Calculated properties

CuSnS2 (P4mm), sheet, 1 layer by LDA => calculated bandgap 0.00 eV
1T-tin(IV) selenide, sheet, 3 layers by r²SCAN+rVV10 => calculated minimum direct band gap 1.202 eV; vs experimental value: bulk SnSe2 (CdI2 type, P-3m1): smallest direct gap 1.97 eV (single crystal, 77 K, allowed direct transitions, optical absorption edge)
(010)-oriented FeCoB2 surface (No. 26), 3.9 Å film by PBEsol => specific surface energy 3.34 J/m^2
(111)-oriented L12 TiZn3 surface, 11.1 Å film by r2SCAN => work function φ 3.89 eV
thortveitite-type Mg2As2O7 (C2/m), (110) surface, 10.3 Å film by PBE+D3(BJ) (remark: doubtful: the cells may differ in a second way, such as a distortion that only some of them made, so their differences needn't come from the stated change) => conduction band minimum below the vacuum level 4.66 eV
Hf3Zr2N5 (No. 71) by PBEsol => unit-cell parameter a 3.190 Å, lattice parameter b 4.514 Å, cell parameter along the c axis 15.99 Å
(010)-oriented WMo2 surface (No. 69), 4.4 Å film by r2SCAN => average DOS within approximately ±0.2 eV of the Fermi level 0.932 states/eV per atom
Pt19AuHg4P4 (No. 139) by r2SCAN => average DOS within approximately ±0.4 eV of the Fermi level 0.373 states/eV per atom
(001)-oriented Cu3Al2 surface (No. 12), 12.7 Å film by PBE+D3(BJ) => work function φ 4.21 eV
GaAlN2 (No. 156), cadmium at the aluminum position (site 1 of 2), 1 in 8 by PBE (remark: doubtful) => cell spin magnetic moment 0.375 μ_B, highest spin moment of any atom 0.087 μ_B
SnSi3Ge4 (No. 156) by PBEsol => average DOS within approximately ±0.4 eV of the Fermi level 0.069 states/eV per atom
Th3Al2 (No. 127), neutral nitrogen at an interstitial site, 30-atom cell by r2SCAN => average DOS within approximately ±0.4 eV of the Fermi level 0.943 states/eV per atom
In3GaSb4 (No. 215) by PBEsol (remark: doubtful) => shear modulus (VRH average) 14.79 GPa, Young's modulus E in the Hill approximation 40.07 GPa, highest phonon frequency at q = 0 for the cell used in the calculation 190.2 cm^-1, Poisson's ratio (Hill) 0.355, calculated Vickers hardness (empirical relation) 2.233 GPa, v_L (polycrystal) 3.396 km/s
(11-20)-oriented Ga3Al2P5 surface (No. 160), 3.9 Å film by r²SCAN+D3(BJ) => E_vac − E_VBM 6.02 eV
Sc3InN4 (No. 123), carbon at the nitrogen position (site 2 of 3), under -2.4% of biaxial strain in the (001) plane, 1 in 16 by PBE (remark: doubtful: the moment doesn't fit the electron count, so bands are partly filled on this k-mesh) => calculated HOMO-LUMO gap 0.000 eV
Hg3Sb2S2Cl8 (No. 12) by rVV10 => Debye temperature from elastic wave velocities 160.3 K
(100)-oriented ZrTiSi2 surface (No. 31), 7.4 Å film by PW91 => average DOS within approximately ±0.2 eV of the Fermi level 0.604 states/eV per atom
(110)-oriented thortveitite-type cadmium diarsenate surface, 5.6 Å film by PBE => specific surface energy 0.46 J/m^2
3C-germanium carbide, aluminum at the germanium position, 1 in 16 by r2SCAN => unit-cell parameter a 4.573 Å, doped-site bond distance d_avg, averaged over the 4 nearest neighbours 1.999 Å, lattice volume change on a per-atom basis 0.123 %
MgZn5O6 (No. 157) by PBEsol => electron band mass 0.19 m₀
wurtzite cadmium(II) selenide, neutral vacant selenium site, 36-atom cell, Cd-rich by PBE+D3 (remark: doubtful: it includes the strain energy of another functional's geometry) => formation energy E_f 1.18 eV
1T-hafnium disulphide (No. 164), sheet, 2 layers by PBE+D3(BJ) => harmonic average of the effective mass of holes over crystal directions 0.260 m₀
MgSnAs2 (R3m), (11-20) surface, 6.4 Å film by PBE => specific surface energy 0.51 J/m^2
GaAl3P2As2 (Pm), Si substituting for Ga, 1 in 4 by r2SCAN (remark: doubtful) => ΔE_sub 1.64 eV